Computed values

We ran PBE0-D3(BJ) on r2SCAN+rVV10 geometries on the reaction Si-CH3 + H2O → Si-OH + CH4 of one molecule with one Si-CH3 bond in OSG network (SiCOH) of composition Si22C22O33H66 with as many CH3 groups as silicon atoms (at one 1.85 Å bond picked for a low transition state, with the attacked Si bonded to 2 O and 2 C, and the leaving C to 3 H and 1 Si at angles of 111°, 111° and 113° to the bond) (remark: the glass is a bond-switching model) and found that its calculated gap of the cell at Γ (before the molecule comes) is 7.66 eV, its calculated gap of the cell at Γ (with the molecule beside it, before it reacts) is 7.65 eV, its calculated gap of the cell at Γ (at the transition state) is 7.31 eV and its calculated gap of the cell at Γ (in the product) is 7.71 eV.
When atomic H adsorbed on Ir(111) precovered with 23.3 B per nm² (1.03 nm² cell) is calculated with RPBE//rev-vdW-DF2 (remark: the same calculation in rev-vdW-DF2 missed its lab check on clean surfaces; the search may have missed a lower arrangement of the layer), the formation energy (against H2(g)) is -0.66 eV and the change in adsorption energy from the clean surface (positive if weaker) is -0.29 eV.
When an ordered alloy with Zn substituting for 1 of 8 Ga atoms in GaAs (F-43m) (neutral Ga7ZnAs8 cell of symmetry F-43m, in tension along [111], other stresses relaxed) is calculated with r²SCAN, the transverse strain (perpendicular to the load and to [1-10], at 1% tensile strain) is -0.2 %, the transverse strain (perpendicular to the load and to [1-10], at 2.5% tensile strain) is -0.6 %, the transverse strain (perpendicular to the load and to [1-10], at 5% tensile strain) is -1.0 %, the transverse strain (perpendicular to the load and to [1-10], at 7.5% tensile strain) is -1.5 %, the transverse strain (perpendicular to the load and to [1-10], at 10% tensile strain) is -1.7 % and the transverse strain (perpendicular to the load and to [1-10], at 12.5% tensile strain) is -1.9 %.
When the band of the rock of SiH3 bonded to O (2 modes per cell) at the reacting site after the step Hf-O-H* + SiH3(NiPr2) → Hf-O-SiH3* + HNiPr2 (earlier: HfCl4 binds at O-H and loses Cl as HCl, then H2O replaces the grafted group's Cl with OH, releasing HCl (three times)) on α-cristobalite SiO2(101) with a single-silanol density of 4.9 nm⁻² (1.6 nm² cell) is calculated with PBEsol (remark: not checked against measurements; the product may have lower forms; rough, from few k-points), the infrared intensity (per cell, summed over both in-plane directions) is 300 km/mol.
We ran r2SCAN+rVV10 with HSE06 band edges on Pd on W's site in 2H-WS2 (P63/mmc) (remark: less sure for a partly filled d or f shell) and found that its transition level above valence band (0/-1) is 0.73 eV and its transition level below conduction band (0/-1) is 0.85 eV.
When the reaction SnCl4 → SnCl3* + Cl* on amorphous Al2O3 with 7.2 OH/nm² (1.11 nm² cell) is calculated with r2SCAN+rVV10 (remark: one patch of a glass that a learned potential made; other bonds change too; the slab has a lower form), the length of the new Sn-O bond in the product is 2.39 Å and the length of the new Cl-Al bond in the product is 2.15 Å.
When an O atom (bonded to 4 In; 3.18 Å from the defect) at an O vacancy holding two H (charge +2; as one H on metal and a hydroxyl; the missing O was bonded to 2 In and 2 Zn; nearest metals In at 1.9 Å, In at 2.1 Å, Zn at 2.4 Å, Zn at 3.1 Å and Ga at 3.6 Å) in InGaZnO4 (amorphous, low density, 5.53 g/cm³) is calculated with r²SCAN (remark: such values missed their lab check; a learned potential made the glass), the quadrupole coupling C_Q of ¹⁷O is 2.09 MHz and the field-gradient asymmetry η is 0.39.
We ran r2SCAN+rVV10 on tricarbonyl(1,3-cyclohexadiene)ruthenium adsorbed on a full inhibitor layer of bis(dimethylamino)dimethylsilane (bound by SiMe2(NMe2)2 → SiC6H17N2* + ½ H2; 1.9 per nm²), less one molecule per cell, on pristine Ru(0001) (1.57 nm² cell) and found that its shortest distance from the molecule's C to the surface's Ru is 2.02 Å, its height of the precursor's Ru above the undisturbed layer's top heavy atom is -2.4 Å and its net Bader charge of the adsorbed molecule is -1.83 e.
When the reaction Ni(Cp)* → Ni(cyclo[CCHCHCHCH])* + H* on Ni(111) is calculated with optB88-vdW//rev-vdW-DF2 (remark: the same calculation in rev-vdW-DF2 missed its lab check; the barrier may be too low, as DFT didn't follow the whole path), the activation barrier from the adsorbed reactant is 0.74 eV.
When a free-standing 0.44 nm diameter [10-10] nanowire of MoP (P-6m2) (6 atoms per repeat, as Mo3P3) is calculated with r²SCAN (remark: partly reconstructed from the ideal cut; magnetic here, unlike the bulk, perhaps spuriously; another spin state competes), the largest atomic magnetic moment is 0.49 μB, the lowest atomic magnetic moment (negative if opposed to the largest) is -0.06 μB and the net sum of the atomic magnetic moments (per 6-atom cell) is 0.79 μB.
When gaseous FeCp(SiH3)(CO)⁻ (doublet, anion of: carbonyl(cyclopentadienyl)(silyl)iron) is calculated with r2SCAN-D4//ωB97X-D3(BJ), the electronic energy of the quartet relative to the doublet is 0.94 eV.
When the reaction HCl + Si(OH)3(OAl(OH)2(H2O)) → Si(OH)4 + AlCl(OH)2(H2O) in aqueous solution (undissociated molecules at 1 mol/L in pure water, no explicit solvent) is calculated with PBE0-D3(BJ)/SMD//B3LYP-D4 (remark: checked against only a few measurements), the Gibbs energy of reaction at 25 °C is -23.4 kJ/mol.
When polar orthorhombic HfO2 (space group 29) with cation-site Sc at 18.8% and compensating O vacancies on 4.69% of the O sublattice (stress-free, one quasi-random Hf26Sc6O61 cell) is calculated with HSE06 (remark: not checked against measurements; the polar phase is strongly distorted; a more distorted form of the stress-free polar phase is lower), the mean optical permittivity is 4.31.
When randomly distributed Al_Ta substitutional defects in TaC (Fm-3m) (5.8 per 100 lattice sites, or 12% of the Ta sites) is calculated with r2SCAN on PBEsol geometries, the rough share of the projected density of states at the Fermi level (on Ta) is 82 %, the rough share of the projected density of states at the Fermi level (on C) is 18 % and the rough share of the projected density of states at the Fermi level (on Al) is 1 %.
We ran DD-PBE0 on HSE06 geometries on Ga on the N site (GaN) in α-GaN (charge 0, spin 1, about C3v symmetry) and found that its net spin on all the Ga atoms is 1.33 electrons and its net spin on all the N atoms is 0.67 electrons.
When the gas-phase reaction AlH2(CH3) → AlH(CH3) + H is calculated with a collision-limit estimate on CCSD(T)//PBE0-D3(BJ) with Lindemann falloff (remark: not checked against measurements), the log10 of an upper bound on the rate constant in s⁻¹ (300 °C, in 100 Pa of N2) is -16.1.